| crystal | symmetry | case | method | remark | result | lab value |
|---|---|---|---|---|---|---|
| BaSc₂SnO₆ | R32, No. 155 | - | PBE+U+D3(BJ)-ATM | doubtful | orientationally averaged effective hole mass (harmonic average) 1.927 m_0 | - |
| Ni₉Al₃C | P4/mmm, No. 123 | biaxial ε_∥ = -2.4%, (001) plane | GGA-PBE | - | calculated bandgap energy 0.0 eV | - |
| WVC₂ | Pmm2, No. 25 | - | revTPSS | doubtful: it includes the strain energy of another functional's geometry | formation energy from the elements -0.2 eV/atom | - |
| ZrSSe | - | two-dimensional (2D) nanosheet | HSE06 | - | calculated minimum direct band gap 1.370 eV | - |
| TaNbMo2Se8 | - | sheet | r²SCAN | - | near-Fermi-level density of states (DOS, window half-width ≈ 0.2 eV) 0.489 states/eV per atom | - |
| CuPt-ordered InGaP2 | R3m | +3% biaxial strain in the (0001) plane | GW (G0W0 from PBE) | - | calculated minimum direct band gap 0.985 eV | unstrained Ga0.5In0.5P (CuPt-ordered, R3m): band gap 1.85 eV (298 K, ordered alloy, smallest gap observed) |
| rock-salt sodium bromide | Fm3̄m, No. 225 | -3.6% biaxial strain parallel to (001), zero out-of-plane strain | CHGNet 0.3.0 (machine-learned potential) | - | energy relative to the unstrained structure 10.48 meV atom⁻¹; average in-plane stress (tensile positive) -1.676 GPa | - |
| BaHfCCl | R3m, No. 160 | - | PET-MAD-S 1.6 (machine-learned potential) | - | formation energy from the elements -1.0 eV/atom | - |
| Ta₃AlC₂ MAX phase | - | +2% uniaxial deformation along [0001], cell otherwise fixed | r²SCAN | - | average nearest-neighbour interatomic distance 2.320 angstrom; shortest Al nearest-neighbour distance 2.899 angstrom; first-shell Al bond distance (max.) 3.091 angstrom | - |
| Mg₃ZnO₄ | Cmmm, No. 65 | biaxial ε_∥ = -1%, (001) plane | GGA-PBEsol | - | mean atomic volume 9 A^3/atom | - |
| Hg₅S₄Se | R3m, No. 160 | - | r²SCAN | doubtful: it includes the strain energy of another functional's geometry | formation energy from the elements -0.2 eV/atom | - |
| AuCu₄In₃ | P6̄m2, No. 187 | - | GGA-PBEsol | - | crystallographic density D_x 9.634 g/cm3; average nearest-neighbour interatomic distance 2.615 angstrom; lattice parameter a 3.016 angstrom; unit-cell parameter c 17.40 angstrom; ⟨d⟩ from the Cu site to its 12 NNs 2.791 angstrom | - |
| Y₃InN₄ | R3̄m, No. 166 | biaxial ε_∥ = +2.4%, (0001) plane | GGA-PBE | - | strain component in the direction normal to (0001) -1.254 % | - |
| LaScHf₂O₇ | C2/c, No. 15 | 33% unlike-species pairs, C2 ordering | SevenNet-0 (machine-learned potential) | - | bulk modulus B 105 GPa | - |
| Ag₂CuSn | Pmm2, No. 25 | ε_[001] = +1%, uniaxial | r²SCAN | - | near-Fermi-level density of states (DOS, window half-width ≈ 0.2 eV) 0.263 states/eV per atom; energy relative to the unstrained structure 0.345 meV atom⁻¹; uniaxial tensile stress (negative in compression) 0.592 GPa | - |
| magnesium metasilicate (MgSiO₃) | C2/m, No. 12 | - | GGA-PBEsol | - | CBM effective mass 0.39 m_0 | - |